Crystal; Symmetry; Case; Functional; Remark; Highest saddle-point energy relative to the substitutional solute [eV]
tantalum; Im3̄m; diffusion of interstitial Li; optB86b-vdW on r2SCAN geometries; the same calculation in r2SCAN missed its lab check; 2.47